Computed values

1. cubic BaTiO3 (Pm-3m), -0.8% biaxial strain in the (001) plane: r2SCANh calculated band gap 2.96 eV; vs experimental value: unstrained BaTiO3 (Pm-3m): band gap = 3.41 eV (thermal gap from high-temperature equilibrium conductivity (above 600 C), conductivity minimum vs PO2)